DFT results

BaIrGe<sub>3</sub> (I4mm, tetragonal); HSE06; density of electronic states g(E) within roughly 0.2 eV on either side of the Fermi level 0.300 states/eV per atom
ZnGa<sub>2</sub>SnN<sub>4</sub> (I-4, tetragonal); PBEsol (remark: doubtful); average ε<sub>∞</sub> 7.309; static refractive index n(0) averaged over directions 2.704
Al4SnO8 (C2/m); PBEsol; hole conductivity effective mass (directional harmonic mean) 3.731 m_0; Voigt–Reuss–Hill shear modulus 87.31 GPa; isotropic Young's modulus in the Voigt–Reuss–Hill (VRH) scheme 223.2 GPa; highest zone-center phonon frequency of the computed cell 842.8 cm^-1; ν<sub>VRH</sub> 0.278; polycrystalline P-wave velocity 8.162 km s⁻¹
Ti<sub>3</sub>Pt<sub>2</sub>Al (P4/mmm, tetragonal); TM; formation energy per atom -0.71 eV per atom
wurtzite MgTe (P63mc); PBEsol; calculated E<sub>gap</sub> 2.39 eV [experimental value: band gap 3.49 eV (β, wurtzite, direct)]
NaSrAlF6 (P312); optB88-vdW; calculated E<sub>gap</sub> 6.82 eV
Mg<sub>3</sub>Cd<sub>3</sub>Se<sub>2</sub>Te<sub>4</sub> (P3m1, trigonal), +1% biaxial strain in the (0001) plane; LDA; total energy per atom referenced to zero strain 1.414 meV atom⁻¹; mean in-plane stress (negative in compression) 0.707 GPa
LuScTi2O7 (C2); PBEsol; formation energy per atom -3.36 eV per atom
ordered GeS<sub>0.5</sub>Se<sub>1.5</sub> (Cm, monoclinic); PBEsol+D3(BJ); formation energy per atom -0.21 eV per atom
RuPb<sub>2</sub> (I4/mcm, tetragonal), on the lattice of RuSn2; PBEsol; calculated E<sub>gap</sub> 0.00 eV
Al3As2Sb (Imm2), +3% biaxial strain in the (010) plane; PET-OMat-S (machine-learned potential); isotropic average of the lattice thermal conductivity tensor at 300 K 30.24 W/m-K; κ<sub>l</sub>,avg (300 K, no isotope scattering) 30.76 W/m-K
SrCa<sub>2</sub>Au (P4mm, tetragonal); r2SCAN; lattice constant a 3.801 Å; unit-cell parameter c 9.705 Å; mass density 4.320 g/cc; average nearest-neighbor distance ⟨d<sub>NN</sub>⟩ 3.337 Å
Cs2Ag2HfSe4 (C222); r2SCAN; atomic volume 32.2 Å^3/atom
LiScTe<sub>2</sub> (P-3m1, trigonal); r2SCAN; lattice constant a 4.148 Å; unit-cell parameter c 6.985 Å; mass density 4.899 g/cc; average nearest-neighbor distance ⟨d<sub>NN</sub>⟩ 2.951 Å
TiNbRu2 (P4/mmm), +1.2% shear strain between [100] and [001]; WC; density of electronic states g(E) within roughly 0.2 eV on either side of the Fermi level 1.069 states/eV per atom; mean Fermi speed 3.124 10⁵ m/s
ordered Rb<sub>0.6</sub>Na<sub>0.4</sub>I (Immm, orthorhombic); r2SCAN; calculated E<sub>gap</sub> 4.04 eV
Zn5SeTe4 (I-4); PBEsol; lowest Γ-point phonon frequency excluding acoustic modes (imaginary reported as negative) 63.28 cm^-1
MgHfPtZn (F-43m); HSE12s; atomic volume 17.0 Å^3/atom
AgMnInTe<sub>3</sub> (P1, triclinic), +3% biaxial strain in the (100) plane; PET-OMat-S (machine-learned potential); highest zone-center phonon frequency of the computed cell 181.2 cm^-1; total energy per atom referenced to zero strain 7.960 meV atom⁻¹; mean in-plane stress (negative in compression) 1.250 GPa
ordered Ga<sub>0.75</sub>Al<sub>0.25</sub>Sb<sub>0.25</sub>As<sub>0.75</sub> (Pmm2, orthorhombic); MACE-MPA-0 (machine-learned potential); Debye characteristic temperature from elastic data 277.4 K
ScSCl (Pmmn, orthorhombic); HSE06+D3; calculated E<sub>gap</sub> 3.16 eV
IrAg2Cu3 (P2/m); HSE12s; atomic volume 14.2 Å^3/atom
Ca<sub>2</sub>Zr<sub>3</sub>O<sub>8</sub> (C2/m, monoclinic); LDA; calculated E<sub>gap</sub> 3.70 eV
TiZr<sub>2</sub>Ag (Cmmm, orthorhombic); optB86b-vdW; density of electronic states g(E) within roughly 0.4 eV on either side of the Fermi level 0.907 states/eV per atom